With DD-PBE0 on HSE06 geometries, we obtain for Cu on Ge's site in rutile GeO2 [P42/mnm] (charge -2, spin 1/2, about C2h symmetry, nucleus: Ge with 6 O at 1.79 to 1.93 Å, 3.44 Å from the atom with the most spin, mean of 4 alike) a quadrupole coupling eQVzz/h of ⁷³Ge of 39.8 MHz and a net spin on the atom (in its Voronoi cell) of 0.000 electrons.